Computed values

CCSD(T) with measured sublimation enthalpies predicts that the reaction MoO2F2(g) + 1/3 CH3CH(CH3)OH(g) → Mo(s) + CO2(g) + 1/3 H2O(g) + 2 HF(g) has a ΔH_298K for the reaction of 0.23 eV. r²SCAN gives CoAl (Pm-3m) (under a constant hydrostatic pressure of 4 GPa, in tension along [100], other stresses relaxed, stress and strain counted from the hydrostatic state) (remark: run without spin, though a magnetic state lies lower at the highest stress; past the first instability in r2SCAN) a minimum phonon frequency over q-points commensurate with a small supercell at a tensile strain of 27.5% (excluding acoustic modes at Γ, imaginary given as negative) of -0.51 THz, a minimum phonon frequency over q-points commensurate with a small supercell at a tensile strain of 30% (excluding acoustic modes at Γ, imaginary given as negative) of -1.44 THz, a minimum phonon frequency over q-points commensurate with a small supercell at a tensile strain of 35% (excluding acoustic modes at Γ, imaginary given as negative) of -2.36 THz and a minimum phonon frequency over q-points commensurate with a small supercell at a tensile strain of 55% (excluding acoustic modes at Γ, imaginary given as negative) of -5.35 THz. rev-vdW-DF2 gives Br-precovered (8.8 atoms/nm²), Si-terminated C54-TiSi2(111) with adsorbed SiH2CH3 (A = 1.36 nm²) (remark: the surface itself rearranges; the layer rearranges into a higher form than its reference, and a lower one may exist; an adsorbed state may be short-lived; the layer has a lower arrangement that the search missed; the search may have missed a lower arrangement of the layer; may include a further rebuilding of the surface; the layer is metastable) a q_ads (Bader) of 0.28 e, an adsorption-induced work function change of -0.23 eV and a highest harmonic wavenumber of the adsorbate of 3043 cm^-1. PBEsol ΔSCF on HSE06 geometries predicts that an N atom (bonded to 1 N at 1.26 Å and 2 Ga at 2.01 to 2.11 Å; 1.6 Å from the defect's centre; 4.6 Å into the GaN from the interface at the Ga face (0001) of GaN) at a Ga vacancy (charge +3; 6.1 Å into the GaN from the interface at the Ga face (0001) of GaN) in a stack of Al2O3 on GaN(0001) (remark: atoms' shifts narrowly missed their lab check; one small model of the interface; the glass has partly ordered; atoms move off their sites) has a ΔEB(N 1s) relative to the same atom in the defect-free system of 2.45 eV, an initial-state contribution to the N 1s core-level shift relative to the same atom without the defect of 2.74 eV and a final-state (screening) contribution to the N 1s binding energy shift relative to the same atom in the defect-free structure of -0.29 eV. r2SCAN+rVV10 gives aniline adsorbed on fluorinated monoclinic ZrO2(001), with 7.5 bridging F per nm² (adsorbed without dissociation, 0.93/nm²) (remark: not checked against measurements) a binding energy to the surface (negative if bound) of -1.53 eV. r2SCAN on HSE06 geometries gives the beryllium-vacancy pair (Be_Ga–V_Ga) in alpha-GaN (charge -2, spin 1, about C1 symmetry, nucleus: Ga with 4 N at 1.92 to 1.99 Å, 3.74 Å from the atom with the most spin) (remark: the isotropic part lacks core polarization; in a test radical the isotropic part was over 25% off the all-electron value) a ⁶⁹Ga isotropic hyperfine coupling of -49.0 MHz and a ⁶⁹Ga anisotropic hyperfine parameter b (A∥ = a + 2b) of 0.47 MHz. HSE06-D3(BJ)//r2SCAN+rVV10 gives the etch step *TiF + *O + HF(g) + HF(g) → *TiF-F + *O-H + HF(g), where F is shared with Ti (HF splitting its H-F bond over TiF and O, with a second HF as the proton's relay) on fluorinated anatase TiO2(101), with 5.2 terminal F and 5.2 bridging F per nm² (at a site with one Ti that starts bonded to O at 1.86, O at 1.93, O at 1.93, O at 1.96, O at 2.00 and F at 1.98 Å, 1.16 nm² cell) (remark: not checked against measurements; an adsorbed atom ends beneath the surface) a reaction energy from separated reactants to separated products at the most favorable site found of 0.64 eV. LC-ωPBE-D3(BJ)/SMD//B3LYP-D4 predicts that Ge-Ge scission by HF2⁻(aq) (Ge model cluster: GeH2(GeH3)-GeH3) (adduct-free direct pathway, 1 M etchant, 6 added explicit waters) (remark: this method missed its lab check; rough, as its top isn't a saddle; ωB97M-V's barriers for Ge and SiGe are far above those from measured etch rates) has a Gibbs free energy barrier at 25 °C (largest rise from the reactants or any preceding minimum) of 166.5 kJ mol⁻¹ and a log₁₀(k_TST/s⁻¹) per bond (25 °C, [etchant] = 1 M) of -16.4. r²SCAN gives cleavage through a sheet of In on Rh sites in the (111) plane of Rh (Fm-3m) (4.0 In per nm² or 1 per 4 primitive cells of the plane, neutral cell, cut between atomic planes 2.19 Å apart) (remark: r2SCAN probably overstates the clean faces' magnetism) a cohesive stress at a rigid separation of 0.25 Å of 26.1 GPa, a cohesive stress at a rigid separation of 0.45 Å of 30.6 GPa, a cohesive stress at a rigid separation of 0.65 Å of 28.8 GPa, a cohesive stress at a rigid separation of 0.9 Å of 23.5 GPa, a cohesive stress at a rigid separation of 1.4 Å of 13.2 GPa and a cohesive stress at a rigid separation of 2.2 Å of 4.39 GPa. r²SCAN gives B migration by the interstitial mechanism in hexagonal La2O3 (P-3m1) (path: the lowest for long-range travel within one plane, charge -1) (remark: a change of spin could lower the barrier; a rival form or path lies close; the supercell may bias an open shell's anisotropy; not checked against measurements) a migration energy Em at ΔV/V0 = -1.5% (hydrostatic) of 1.419 eV, a migration energy Em at ΔV/V0 = +1.5% (hydrostatic) of 1.707 eV, a diffusion barrier at -2% equibiaxial strain in the (001) plane of 1.573 eV, a diffusion barrier at +2% equibiaxial strain in the (001) plane of 1.561 eV, a migration energy at -1% strain under uniaxial stress along [100], most favorable orientation of 1.542 eV and a migration energy at +1% strain under uniaxial stress along [100], most favorable orientation of 1.529 eV. PBEsol ΔSCF on HSE06 geometries predicts that an O atom (bonded to 1 Si at 1.63 Å and 2 In at 2.10 to 2.47 Å; 2.9 Å from the defect's centre; 1.5 Å into the amorphous InGaZnO4 from the interface) at an O vacancy with added N (charge 0; spin moment 1 μB; 1.3 Å into the amorphous InGaZnO4 from the interface) in a stack of a-SiO2 on a-InGaZnO4 (remark: atoms' shifts narrowly missed their lab check; one small model of the interface; the mean of any spin-split line) has an O 1s BE shift (reference: mean peak position inside the amorphous InGaZnO4, defect absent) of -0.49 eV. PBEsol on r2SCAN geometries predicts that Sn-for-Ta substitution in amorphous Ni50Ta50 (arithmetic mean over sites) (remark: the same calculation in r2SCAN missed its lab check; a learned potential made the glass; only 2 sites gave a value; sites were chosen for an easy hop of the host's atom) has a vacancy-mechanism activation energy referenced to Ta self-diffusion, ΔEm − Eb with Eb positive for attraction of -0.51 eV. r2SCAN molecular dynamics predicts that one impact of a neutral 25 eV Ar atom on (100) face of MgO with no adsorbed species (impinging along the normal 0.1 Å from the top atom (O), path 0.09 Å from O at the top and 0.10 Å from Mg sunk 2.1 Å below the top, 0 K substrate) (remark: one trajectory, not a mean) has a maximum depth d_max of Ar below the topmost host atom (negative above it) of -0.67 Å, a smallest projectile–Mg internuclear distance during the collision of 2.20 Å and a smallest projectile–O internuclear distance during the collision of 1.63 Å. r2SCAN+rVV10//rev-vdW-DF2 predicts that the reaction Ru(acac)3* → Ru(acac)2* + acac* on Ru(10-15) precovered with 4.1 CH3 per nm² (1.69 nm² cell, acac: acetylacetonate) (remark: the same calculation in rev-vdW-DF2 missed its lab check on clean surfaces' barriers; any barrier to entering the layer is left out) has an energy of the activated complex relative to the reactant in the gas phase of -3.66 eV. DD-PBE0 on HSE06 geometries predicts that Li on Al's site next to S on N's site in wurtzite AlN (P63mc) (charge 0, spin 1/2, about Cs symmetry, nucleus: Al with 4 N at 1.89 to 1.90 Å, 2.82 Å from the atom with the most spin) (remark: the isotropic part lacks core polarization) has an isotropic hyperfine parameter a for ²⁷Al of 6.57 MHz and a ²⁷Al anisotropic hyperfine constant b (A∥ = a + 2b) of 0.39 MHz. LAK on r2SCAN geometries gives an In atom (bonded to 5 O; to 6 O without the defect; 3.35 Å from the defect) at an O vacancy holding one H (charge -1; as H on metal; the missing O was bonded to 2 In and 1 Ga; nearest metals Ga at 1.5 Å, In at 2.0 Å, In at 2.6 Å, In at 3.2 Å and Ga at 3.2 Å) in amorphous indium-gallium oxide (2:1 In:Ga) (remark: such values missed their lab check, which had only other elements; a learned potential made the glass; it may ionize in a larger cell; metals trap two of the electrons, and in HSE06 such forms are almost never as stable as charge +1) a ¹¹⁵In quadrupole coupling C_Q (eQV_zz/h) of 351 MHz.